{"compound": "BaCoAuP", "space_group": "P4/nmm, #129", "method": "PBEsol+DMFT", "highest long-lived on-site d-electron moment in the paramagnetic (PM) phase [Bohr magnetons]": 0.285, "largest instantaneous d-electron local moment [Bohr magnetons]": 1.398, "effective mass enhancement": 1.315}
{"compound": "SrCaNb2O6", "space_group": "I-42m", "system": "Mg substituting for Ca, 1 in 4", "method": "PBEsol+DMFT", "highest long-lived on-site d-electron moment in the paramagnetic (PM) phase [Bohr magnetons]": 0.245, "largest instantaneous d-electron local moment [Bohr magnetons]": 1.499}
{"compound": "MgNiP2O7", "space_group": "C2, #5", "method": "PBEsol+DMFT", "highest long-lived on-site d-electron moment in the paramagnetic (PM) phase [Bohr magnetons]": 1.897, "largest instantaneous d-electron local moment [Bohr magnetons]": 1.924}
{"compound": "Na2MnSnSe4", "space_group": "I-4, #82", "system": "neutral Na vacancy (site 1 of 2), 32-atom cell", "method": "PBEsol+DMFT", "highest long-lived on-site d-electron moment in the paramagnetic (PM) phase [Bohr magnetons]": 4.791, "largest instantaneous d-electron local moment [Bohr magnetons]": 4.814}
{"compound": "rhombohedral bismuth iron oxide", "space_group": "R3c, #161", "system": "Sc replacing Fe, 1 in 8", "method": "PBEsol+DMFT", "highest long-lived on-site d-electron moment in the paramagnetic (PM) phase [Bohr magnetons]": 4.694, "largest instantaneous d-electron local moment [Bohr magnetons]": 4.722}
{"compound": "ordered Zr0.5Ti0.5SiSe", "space_group": "P4mm, #99", "system": "neutral Si antisite on the Se site (4-fold site), 24-atom cell", "method": "PBEsol+DMFT", "highest long-lived on-site d-electron moment in the paramagnetic (PM) phase [Bohr magnetons]": 0.073, "largest instantaneous d-electron local moment [Bohr magnetons]": 1.581}
{"compound": "Ni3Cu", "space_group": "P4/mmm", "system": "(110) surface, 5.2 Å film", "method": "PBEsol+DMFT", "highest long-lived on-site d-electron moment in the paramagnetic (PM) phase [Bohr magnetons]": 0.700, "largest instantaneous d-electron local moment [Bohr magnetons]": 1.039, "effective mass enhancement": 5.075}
{"compound": "Ag3NbSe2Te2", "space_group": "Cmm2, #35", "system": "Cd replacing Ag (site 2 of 2), 1 in 12", "method": "PBEsol+DMFT", "highest long-lived on-site d-electron moment in the paramagnetic (PM) phase [Bohr magnetons]": 0.434, "largest instantaneous d-electron local moment [Bohr magnetons]": 1.742}